compound & theory & shortest distance across [Å] & interface dipole [eV] \\
\hline
NbP(103)/In$_{2}$Si$_{2}$O$_{7}$(110) interface & r²SCAN+rVV10 & 2.17 & 0.213 \\